amorphous Ga2O3, O atom (bonded to 3 Ga; to 4 Ga without the defect; 3.96 Å from the defect) at an O vacancy with one H 2.5 Å away (charge -1; as H on metal; the missing O was bonded to 3 Ga; the metals nearest to the vacant site are Ga at 1.1 Å, Ga at 1.6 Å, Ga at 2.5 Å, Ga at 3.1 Å and Ga at 3.4 Å) by r2SCAN (remark: not checked against measurements; a learned potential made the glass; metals trap two of the electrons; without the cell's charged background, about 0.2 eV higher per unit of positive charge; with the core hole its sign may differ) → initial-state O 1s binding-energy shift (relative to its element's mean in the defect-free film) -0.58 eV, initial-state O 1s binding-energy shift (relative to the same atom without the defect) -0.15 eV